compound; case; theory; remark; result
OH-terminated monoclinic HfO2(-111) (2.3 terminal and 2.3 bridging OH nm⁻²); "reaction O-[C3H9Si]* + Ru(EtCp)2 → O-Ru(EtCp)* + [C3H9Si]EtCp (Ru(EtCp)2 = bis(ethylcyclopentadienyl)ruthenium) at a full inhibitor layer of (dimethylamino)trimethylsilane (bound by SiMe3(NMe2) + H* → SiC3H9* + C2H7N; 3.1 per nm²), less one molecule per cell,, 1.31 nm² surface unit cell, gas-phase pressure of 10 Pa"; transition-state theory on rev-vdW-DF2//r²SCAN+rVV10; "not checked against measurements; from a constrained structure, not a true saddle; the final products' energy is unknown; the reference layer relaxed to a lower form; with estimated vibrations"; "log10 of the net rate per site in s⁻¹, ignoring competing reactions (150 °C) -47.8; log10 of the net rate per site in s⁻¹, ignoring competing reactions (250 °C) -38.9; log10 of the net rate per site in s⁻¹, ignoring competing reactions (350 °C) -32.9"
rutile SnO2(110) bearing 4.7 on-top (terminal) OH and 4.7 bridging OH per square nanometre; "reaction O-H* + MoO2Cl2 → O-MoO2Cl* + HCl at a full inhibitor layer of (dimethylamino)trimethylsilane (bound by SiMe3(NMe2) + H* → SiC3H9* + C2H7N; 2.3 per nm²), 1.29 nm² surface unit cell, gas-phase pressure of 10 Pa"; transition-state theory on rev-vdW-DF2//r²SCAN+rVV10; "not checked against measurements; from a constrained structure, not a true saddle; sensitive to the slab's thickness; the products lie above the transition state; with estimated vibrations"; "log10 of the net rate per site in s⁻¹, ignoring competing reactions (250 °C) -8.3; log10 of the net rate per site in s⁻¹, ignoring competing reactions (400 °C) -5.9; log10 of the net rate per site in s⁻¹, ignoring competing reactions (550 °C) -4.5"
model ruthenium native oxide, disordered RuO2 on Ru(0001), OH density 3.8 per nm²; "reaction C2H3O2* → CH3* + CO2 at a full inhibitor layer of acetic acid (bound by AcOH + OH* → C2H3O2* + H2O; 3.8 per nm²), 1.57 nm² periodic slab model"; transition-state theory on r²SCAN+rVV10; "this method missed its lab check on layers' densities and losses; a higher saddle may lie on the way; a structure isn't fully relaxed; faster ways of decomposing weren't searched; its electronic state is in doubt; one patch of a glass that a learned potential made; the loss may only thin the layer"; "log10 of the net rate per site in s⁻¹, ignoring competing reactions (150 °C) -12.8; log10 of the net rate per site in s⁻¹, ignoring competing reactions (250 °C) -7.7; log10 of the net rate per site in s⁻¹, ignoring competing reactions (350 °C) -4.3; log10 of the net rate per site in s⁻¹, ignoring competing reactions (450 °C) -1.8"
clean TiN(100); "reaction Ru(EtCp)2 → C14H17Ru* + H* (by C-H scission, on the surface's metal atoms; Ru(EtCp)2 = bis(ethylcyclopentadienyl)ruthenium) at a full inhibitor layer of octylphosphonic acid (bound by OctPO3H2 → PC8H18O3* + ½ H2; 5.0 per nm²), less one molecule per cell,, 1.78 nm² surface unit cell, gas-phase pressure of 10 Pa"; transition-state theory on optB88-vdW//r²SCAN+rVV10; "not checked against measurements; a lower path may exist; from a constrained structure, not a true saddle; its electronic state is in doubt; the final products' energy is unknown; with estimated vibrations"; "log10 of the net rate per site in s⁻¹, ignoring competing reactions (150 °C) -32.9; log10 of the net rate per site in s⁻¹, ignoring competing reactions (250 °C) -26.8; log10 of the net rate per site in s⁻¹, ignoring competing reactions (350 °C) -22.6"
clean (0001) surface of ruthenium; "reaction HfCl4 → HfCl3* + Cl* at a full inhibitor layer of 1-octanethiol (bound by OctSH → C8H17S* + ½ H2; 5.7 per nm²), less one molecule per cell,, 1.57 nm² surface unit cell, gas-phase pressure of 10 Pa"; transition-state theory on rev-vdW-DF2//r²SCAN+rVV10; "not checked against measurements; from a constrained structure, not a true saddle; the reference layer relaxed to a lower form; the top may be a constrained point on the way into the layer; with estimated vibrations"; "log10 of the net rate per site in s⁻¹, ignoring competing reactions (150 °C) -15.7; log10 of the net rate per site in s⁻¹, ignoring competing reactions (250 °C) -12.8; log10 of the net rate per site in s⁻¹, ignoring competing reactions (350 °C) -10.8"
β-Si3N4(0001) with 6.0 OH and 6.0 NH per nm², carrying the product of O-H* + Ru(PhEt)(Et-chd) → O-Ru(PhEt)(Et-chd·H)*; reaction Ru(PhEt)(Et-chd·H)* + H2 → RuH(PhEt)(Et-chd·H)* + H* (with that H on an atom that held the fragment), 1.50 nm² cell, gas at 10 Pa; transition-state theory on r²SCAN+rVV10; "not checked against measurements; a by-product's leaving isn't counted; a lower path may exist; a product has no bond to the surface, and might desorb; other bonds change too; the product can fall back, so it assumes a further step that takes 1 s; the slab has a lower form; with estimated vibrations"; "log10 of the net rate per site in s⁻¹, ignoring competing reactions (150 °C) -7.3; log10 of the net rate per site in s⁻¹, ignoring competing reactions (250 °C) -5.3; log10 of the net rate per site in s⁻¹, ignoring competing reactions (350 °C) -5.0; log10 of the net rate per site in s⁻¹, ignoring competing reactions (450 °C) -5.8"
amorphous WO3 with 4.1 OH per nm² (a model of tungsten's native oxide); "reaction O-H* + MoO2Cl2 → O-MoO2Cl* + HCl at a full inhibitor layer of butylphosphonic acid (bound by BuPO3H2 + OH* → PC4H10O3* + H2O; 1.4 per nm²), less one molecule per cell,, 1.46 nm² cell, gas at 10 Pa"; transition-state theory on HSE06-D3(BJ)//r²SCAN+rVV10; "not checked against measurements; a lower path may exist; from a constrained structure, not a true saddle; one patch of a glass that a learned potential made; the constraint may raise the top; with estimated vibrations"; "log10 of the net rate per site in s⁻¹, ignoring competing reactions (250 °C) 0.0; log10 of the net rate per site in s⁻¹, ignoring competing reactions (400 °C) -0.1; log10 of the net rate per site in s⁻¹, ignoring competing reactions (550 °C) -0.2"
clean (110) surface of tungsten; "reaction [C8H20NSi]* + Hf(NMe2)4 → NMe2* + [C8H20NSi]Hf(NMe2)3* (Hf(NMe2)4 = tetrakis(dimethylamido)hafnium) at a full inhibitor layer of (tert-butyl)(dimethylamino)dimethylsilane (bound by SiMe2(tBu)(NMe2) → SiC8H20N* + ½ H2; 2.0 per nm²), 1.48 nm² surface unit cell, gas-phase pressure of 10 Pa"; transition-state theory on rev-vdW-DF2//r²SCAN+rVV10; "not checked against measurements; from a constrained structure, not a true saddle; the final products' energy is unknown; with estimated vibrations"; "log10 of the net rate per site in s⁻¹, ignoring competing reactions (150 °C) -49.2; log10 of the net rate per site in s⁻¹, ignoring competing reactions (250 °C) -41.1; log10 of the net rate per site in s⁻¹, ignoring competing reactions (350 °C) -35.6"
clean (0001) surface of cobalt; "reaction Si(nPr)(OMe)3 → C6H15O3Si* + H* (by C-H scission; Si(nPr)(OMe)3 = trimethoxy(propyl)silane), 1.47 nm² surface unit cell, gas-phase pressure of 10 Pa"; transition-state theory on r²SCAN+rVV10; "this method missed its lab check on sticking probabilities; assumes that the H is carried off"; "log10 of the net rate per site in s⁻¹, ignoring competing reactions (150 °C) 4.0; log10 of the net rate per site in s⁻¹, ignoring competing reactions (250 °C) 3.8; log10 of the net rate per site in s⁻¹, ignoring competing reactions (350 °C) 2.8; log10 of the net rate per site in s⁻¹, ignoring competing reactions (450 °C) 2.0"
clean (111) surface of copper; "reaction HfCp(NMe2)3 → Hf(C5H5)(NMe2)2* + NMe2* (HfCp(NMe2)3 = (cyclopentadienyl)tris(dimethylamido)hafnium) at a full inhibitor layer of isopropanol (bound by iPrOH → C3H7O* + ½ H2; 3.4 per nm²), 1.48 nm² surface unit cell, gas-phase pressure of 10 Pa"; transition-state theory on r²SCAN+rVV10; "not checked against measurements; the inhibitors move aside, over an unknown barrier; the product can fall back, so it assumes a further step that takes 1 s; with estimated vibrations"; "log10 of the net rate per site in s⁻¹, ignoring competing reactions (150 °C) -33.5; log10 of the net rate per site in s⁻¹, ignoring competing reactions (250 °C) -30.4; log10 of the net rate per site in s⁻¹, ignoring competing reactions (350 °C) -28.3"
hydroxylated wurtzite ZnO(0001), with 5.6 bridging OH per nm²; "reaction MoO2Cl2 → MoO2Cl* + Cl* at a full inhibitor layer of aniline (bound by aniline + OH* → C6H6N* + H2O; 4.9 per nm²), less one molecule per cell,, 1.44 nm² cell, gas at 10 Pa"; transition-state theory on r²SCAN+rVV10; "not checked against measurements; from a constrained structure, not a true saddle; in the adsorbed product the ligand only bridges to the surface; other bonds change too; the polar slab has an unscreened field; the product can fall back, so it assumes a further step that takes 1 s; the top may be a constrained point on the way into the layer; the top of the way in, as none of the reaction's own was located; with estimated vibrations"; "log10 of the net rate per site in s⁻¹, ignoring competing reactions (250 °C) -1.3; log10 of the net rate per site in s⁻¹, ignoring competing reactions (400 °C) -2.3; log10 of the net rate per site in s⁻¹, ignoring competing reactions (550 °C) -4.3"
native oxide of molybdenum, modeled as amorphous MoO3 with 4.1 OH per nm²; "reaction [C2H5O]* + HfCl4 → Cl* + [C2H5O]HfCl3 at a full inhibitor layer of ethanol (bound by EtOH + OH* → C2H5O* + H2O; 3.4 per nm²), less one molecule per cell,, 1.46 nm² surface unit cell, gas-phase pressure of 10 Pa"; transition-state theory on HSE06-D3(BJ)//r²SCAN+rVV10; "not checked against measurements; in the adsorbed product the ligand only bridges to the surface; no saddle was found; one patch of a glass that a learned potential made; other bonds change too; the product can fall back, so it assumes a further step that takes 1 s; the products lie above the transition state; with estimated vibrations"; "log10 of the net rate per site in s⁻¹, ignoring competing reactions (150 °C) 1.9; log10 of the net rate per site in s⁻¹, ignoring competing reactions (250 °C) 4.0; log10 of the net rate per site in s⁻¹, ignoring competing reactions (350 °C) 4.0"